{"compound": "D8₈ Mn₅Si₃", "method": "DFT (r2SCAN)", "enthalpy of formation [eV/atom]": -0.38, "observed": "formation enthalpy -242 kJ/mol (298 K)"}
{"compound": "HgP₂", "space_group": "P3̄m1, trigonal", "method": "QSGW with the vertex", "vertex-corrected QSGW band gap [eV]": 0.81, "Eg^dir (QSGW + vertex) [eV]": 1.13}
{"compound": "Tc4FeAl5", "space_group": "Pmmm", "method": "DFT (r2SCAN)", "average volume per atom [Å³ per atom]": 14.0}
{"compound": "NaErMo₂O₈", "space_group": "I4̄, tetragonal", "method": "r2SCANh", "remark": "4f moments left out", "net spin moment [μ_B/atom]": 0.00}
{"compound": "Sc₄SbTe₃", "space_group": "I4/mmm, tetragonal", "method": "DFT (r2SCAN)", "width of the hyperbolic energy window [eV]": 0.00, "chroma": 6, "perceptual lightness L*": 58, "redness (a*)": 1, "CIE b*": -6, "minimum plasma energy over polarizations [eV]": 2.86}
{"compound": "Hf₃C₂O", "space_group": "C2/m, monoclinic", "method": "DFT (r2SCAN)", "modulus of elasticity in shear [GPa]": 164, "modulus of elasticity [GPa]": 399}
{"compound": "GaSiO₃", "space_group": "I4₁/a, tetragonal", "method": "r2SCANh", "low-frequency dielectric constant": 6.3}
{"compound": "La₂MgNi₉", "space_group": "R3m, rhombohedral", "method": "DFT (r2SCAN)", "enthalpy of formation [eV/atom]": -0.23}
{"compound": "nickel metavanadate", "space_group": "P2₁/c, monoclinic", "method": "r2SCAN+U", "bulk modulus [GPa]": 126}
{"compound": "cesium fluorochromate", "space_group": "Cc, monoclinic", "method": "DFT (r2SCAN)", "average volume per atom [Å³ per atom]": 19.6}
{"compound": "βII-lithium zinc silicate", "method": "DFT (r2SCAN)", "average volume per atom [Å³ per atom]": 10.1}
{"compound": "thorium oxyselenide", "space_group": "P4/nmm, tetragonal", "method": "r2SCAN+rVV10, harmonic", "lowest r2SCAN vibrational frequency among modes that double the unit cell (negative for an imaginary mode) [cm⁻¹]": 48, "r2SCAN frequency of the highest-lying Γ phonon before the LO-TO correction [cm⁻¹]": 450, "lowest Γ-point optical phonon frequency (r2SCAN, negative if imaginary) [cm⁻¹]": 91, "r²SCAN mean phonon frequency [cm⁻¹]": 214, "r2SCAN zero-point vibrational energy [meV/atom]": 39.8, "first phonon band gap edge ratio from r2SCAN (upper/lower, 1 when there is no gap)": 1.29}
{"compound": "PrAgAl2", "space_group": "R-3m", "method": "DFT (r2SCAN)", "enthalpy of formation [eV/atom]": -0.45}
{"compound": "CsSb₂S₄", "space_group": "P1̄, triclinic", "method": "AMSET without the carriers' screening of phonons (r2SCAN's bands fitted to HSE06's, with spin-orbit coupling)", "ratio of POP to total scattering rate for electrons in the pristine crystal at T = 600 K [%]": 94, "thermoelectric power factor (PF) anisotropy ratio, best/worst axis, with electron doping optimised for the best axis (AMSET, T = 600 K)": 9.5, "(S²σ)_max along the best-performing axis (n-type, T = 600 K, AMSET) [μW/(cm K²)]": 8.3, "AMSET n-type conductivity at 600 K for n = 10¹⁹ cm⁻³ [S/cm]": 11, "electron drift mobility μ computed using AMSET at a carrier density of 10¹⁹ cm⁻³ and 600 K [cm2/V·s]": 7}
{"compound": "La₇Pt₅", "space_group": "C2/m, monoclinic", "method": "DFT (r2SCAN)", "modulus of elasticity in shear [GPa]": 15, "modulus of elasticity [GPa]": 41}
{"compound": "ordered Mg₀.₇₅Zn₀.₂₅Te", "space_group": "P4̄3m, cubic", "method": "HSEsol", "average volume per atom [Å³ per atom]": 31.8}
{"compound": "Ba3CaO4", "space_group": "R-3c", "system": "(0001) surface", "method": "DFT (r2SCAN)", "remark": "perhaps lowered by a distortion", "surface energy σ [J m-2]": 0.41}
{"compound": "Sc₄C₃", "space_group": "I4̄3d, cubic", "method": "hybrid DFT (HSE06)", "calculated Eg [eV]": 0.97}
{"compound": "InGaN2", "space_group": "I-42d", "system": "(001) surface", "method": "DFT (r2SCAN)", "remark": "may be polar", "surface energy σ [J m-2]": 2.28}
{"compound": "KZrSnF₇", "space_group": "Pmna, orthorhombic", "system": "gap: G0W0, wavelength: 589, thickness: 500", "method": "r2SCAN with independent particles and G0W0's gap, where absorption reaches 1 per μm", "remark": "by direct transitions alone, 0.23 eV above the indirect gap", "threshold energy hν for an absorption coefficient of 1 per micron [eV]": 7.58}
{"compound": "tetragonal yttrium pyrogermanate", "method": "HSEsol", "enthalpy of formation [eV/atom]": -2.81}
{"compound": "Ga5P3Se3", "space_group": "Pmm2", "method": "HSE06 with spin-orbit coupling where it matters, at 300 K", "density of states effective mass for electrons mde with the HSE06 hybrid functional [m₀]": 0.24}
{"compound": "Li2HfO3", "space_group": "Cmmm", "method": "G₀W₀@r2SCAN", "G₀W₀ valence-band complexity factor": 3.3, "hole mass mh at the G_0W_0 level (min. over directions) [m₀]": 0.93, "G0W0 hole effective mass along the heaviest direction [m₀]": 6.54, "assured G₀W₀ valence-band complexity factor": 3.3, "assured valence-band density of states effective mass in the G0W0 approximation [m₀]": 3.44}
{"compound": "NaAuTe", "space_group": "P63/mmc", "system": "(11-24) surface", "method": "r2SCAN+rVV10", "surface energy σ [J m-2]": 0.35}
{"compound": "Th₂PbC", "space_group": "P6₃/mmc, hexagonal", "method": "DFT (r2SCAN)", "average volume per atom [Å³ per atom]": 25.7}
{"compound": "NiRuF₆", "space_group": "R3̄, rhombohedral", "method": "r2SCAN+U+rVV10", "net spin moment [μ_B/atom]": 0.00}
{"compound": "SmMn₆Sn₆", "space_group": "P6/mmm, hexagonal", "method": "DFT (r2SCAN)", "bulk modulus [GPa]": 63}
{"compound": "Cd₂SbTe", "space_group": "P6̄m2, hexagonal", "method": "r2SCAN+rVV10", "net spin moment [μ_B/atom]": 0.00}
{"compound": "Sc₂Pt₄GaGe", "space_group": "P4/mmm, tetragonal", "method": "DFT (r2SCAN)", "a* − b*": -3.4}
{"compound": "Li₂PtIn(111) surface", "space_group": "F4̄3m, cubic", "method": "DFT (PBEsol)", "surface energy σ [J m-2]": 0.87}
{"compound": "TiW₇(113) surface", "space_group": "P4/mmm, tetragonal", "method": "r2SCAN+rVV10", "surface energy σ [J m-2]": 4.05}
{"compound": "InGeTe₃", "space_group": "R3̄, rhombohedral", "system": "carriers: electrons", "method": "hybrid DFT (HSE06)", "minimum direct CB1–CB2 splitting near the CBM (HSE06, up to 5 eV) [eV]": 0.41}